the reaction Al(C2H5)3Cl* → Al(C2H5)3* + Cl* on Al-terminated Ni2Al3(10-11) by optB88-vdW//rev-vdW-DF2 (remark: the same calculation in rev-vdW-DF2 missed its lab check; no saddle, and the path may rise further; a reactant or product has no intact minimum) -> forward barrier on the proposed reaction coordinate, measured from the adsorbed reactant 0.52 eV
reaction RuO4* → RuO3* + O* on Ru/Si-terminated CsCl-type RuSi(110) with 7.2 CH3 per nm² preadsorbed, 0.97 nm² cell by rev-vdW-DF2 (remark: this method missed its lab check on clean surfaces' barriers; the surface itself rearranges; an adsorbed state may be short-lived; no saddle, and the path may rise further) -> forward barrier on the proposed reaction coordinate, measured from the adsorbed reactant 0.34 eV
reaction Si2Cl6* → 2 SiCl3* on Co/Si-terminated CoSi(100) precovered with 1.9 (EtCp) per nm², 1.56 nm² cell by r²SCAN+rVV10//rev-vdW-DF2 (remark: the same calculation in rev-vdW-DF2 missed its lab check on clean surfaces' barriers; the barrier may be far too high, as the top wasn't joined to the reactant; no saddle, as the path falls straight to the products; the slab's lower magnetic state isn't used) -> forward barrier on the proposed reaction coordinate, measured from the adsorbed reactant 1.06 eV, energy of the highest point on the proposed path relative to the gas-phase reactant -0.43 eV
the reaction NbI5* → NbI4* + I* on Si-terminated NbSi2(10-12) precovered with 13.7 Si per nm², 1.53 nm² cell by rev-vdW-DF2 (remark: this method missed its lab check on clean surfaces' barriers; the surface itself rearranges; the layer has a lower arrangement that the search missed; the barrier may be too high, as the path starts above the reactants' lowest state; no saddle was found on the path) -> forward barrier on the proposed reaction coordinate, measured from the adsorbed reactant 0.31 eV